Computed values

* monoclinic BaBiO3 (C2/m): r²SCAN bulk over shear modulus 2.57, longitudinal sound speed 4.78 km/s, transverse sound speed 2.42 km/s, mean sound speed 2.71 km/s, Debye temperature 317 K, minimum lattice thermal conductivity 0.82 W/(m K)
* Co5Zn (No. 12): r²SCAN elastic constant (C11) 246 GPa, elastic constant (C12) 167 GPa, elastic constant (C13) 156 GPa, elastic constant (C22) 331 GPa, elastic constant (C23) 81.4 GPa, elastic constant (C33) 315 GPa
* MgMo2O2(PO4)2 (P1): r2SCAN+U largest spin moment within a sphere 1.63 μB
* Hf2Pd3 (C2/m): r²SCAN mean Bader charge (Hf) 1.61 e, mean Bader charge (Pd) -1.07 e
* Ba2AlSn2F11 (No. 145): r²SCAN field gradient Vzz (Al) 0.78 ×10²¹ V/m², field gradient's asymmetry (Al) 0.98, quadrupole coupling size (Al) 2.76 MHz, highest NQR line (Al) 0.732 MHz
* Pb2Mn2CrO9 (No. 2): r2SCAN+U other spins edge below the valence band top 0.37 eV, other spins edge above the conduction band bottom 0.20 eV
* KTlMgBr4 (No. 11): r2SCAN shifted to the HSE06 gap with spin–orbit coupling refractive index at 589 nm (along b) 1.87, refractive index at 589 nm (nearly perpendicular to the bc plane) 1.88, refractive index at 589 nm (at 7° from c) 1.91
* TaPdPt (No. 40): r²SCAN reflectance (450 nm) 51 %, reflectance (550 nm) 49 %, reflectance (633 nm) 46 %, reflectance (650 nm) 45 %